| formula | space group | case | functional | remark | isotropic ⁶⁹Ga hyperfine coupling a [MHz] | axial ⁶⁹Ga hyperfine coupling b (A∥ = a + 2b) [MHz] |
|---|---|---|---|---|---|---|
| wurtzite GaN | P63mc, No. 186 | rhodium substituting for gallium, charge 0, spin 1, about C3v symmetry, nucleus: Ga with 4 N at 1.94 to 1.96 Å, 3.15 Å from the atom with the most spin, mean of 3 alike | PBEsol on HSE06 geometries | the isotropic part lacks core polarization | -11.9 | 0.58 |